{"formula": "trigonal SrMgRh2Ga2", "sg": "P-3m1, #164", "xc": "r2SCAN", "CIELAB lightness L*": 81, "CIELAB a*": -1, "CIE b*": 10, "C* (CIELAB color)": 10}
{"formula": "orthorhombic AgInGa6", "sg": "Pmm2, #25", "xc": "r2SCAN", "remark": "metallic, and in good metals electrons carry most of the heat", "Pugh's ratio B/G": 3.39, "speed of longitudinal sound waves [km/s]": 3.48, "v_t [km/s]": 1.60, "mean sound speed [km/s]": 1.80, "characteristic Debye temperature Θ [K]": 201, "κ_min [W m-1 K-1]": 0.52}
{"formula": "KBa2AcO4", "sg": "P2/m", "xc": "r2SCAN", "r2SCAN-calculated gap in the absence of spin-orbit effects [eV]": 2.24}
{"formula": "orthorhombic NiPd8Al2", "sg": "Immm, #71", "xc": "r2SCAN", "electric field gradient V_zz at Ni [×10²¹ V/m²]": -4.89, "asymmetry parameter η of the Ni EFG tensor": 0.24, "magnitude of the Ni quadrupole coupling constant [MHz]": 19.1, "highest Ni NQR frequency [MHz]": 9.67, "electric field gradient V_zz at Al [×10²¹ V/m²]": 0.37, "asymmetry parameter η of the Al EFG tensor": 0.90}
{"formula": "fergusonite lutetium tantalate", "sg": "C2/c, #15", "xc": "r2SCAN", "G-modulus [GPa]": 79.4, "modulus of elasticity in tension [GPa]": 207, "Poisson's ratio σ": 0.30, "D_calc [g/cc]": 9.82, "incompressibility K [GPa]": 171, "universal anisotropy index (5G_V/G_R + K_V/K_R − 6)": 0.38, "expt.": "LuTaO4 (phase not stated): density = 9.75 g/cm³"}
{"formula": "TlBi2NiO6", "sg": "R3", "xc": "r2SCAN+U", "μ_0M [T]": 0.25}
{"formula": "tetragonal YBiO2I2", "sg": "P4mm, #99", "xc": "r2SCAN shifted to the HSE06 gap + spin-orbit coupling", "ordinary refractive index at 589 nm": 2.78, "refractive index at 589 nm for light polarized along c": 2.50}
{"formula": "monoclinic TlAlV2O8", "sg": "C2/m, #12", "xc": "r2SCAN", "G-modulus [GPa]": 48.4, "modulus of elasticity in tension [GPa]": 124, "Poisson's ratio σ": 0.28, "D_calc [g/cc]": 5.07, "incompressibility K [GPa]": 86.8, "universal anisotropy index (5G_V/G_R + K_V/K_R − 6)": 0.50}
{"formula": "tetragonal Fe5Rh", "sg": "P4/mmm, #123", "xc": "r2SCAN", "N_3d(E_F) of Fe in states/(eV·Fe atom)": 0.44, "N_4d(E_F) of Rh in states/(eV·Rh atom)": 0.16}
{"formula": "rhombohedral MgCdPo2", "sg": "R3m, #160", "xc": "r2SCAN+rVV10", "effective hole mass parallel to the ab plane [m₀]": 0.48, "hole effective mass along the c axis [m₀]": 1.6}
{"formula": "ZrCu7In5", "sg": "Imm2", "xc": "r2SCAN", "enthalpy of formation [eV atom⁻¹]": -0.11}
{"formula": "orthorhombic TaVNi", "sg": "Imma, #74", "xc": "r2SCAN", "electric field gradient V_zz at Ta [×10²¹ V/m²]": -1.38, "asymmetry parameter η of the Ta EFG tensor": 0.90, "magnitude of the Ta quadrupole coupling constant [MHz]": 106, "highest Ta NQR frequency [MHz]": 20.7, "electric field gradient V_zz at V [×10²¹ V/m²]": 2.33, "asymmetry parameter η of the V EFG tensor": 0.56}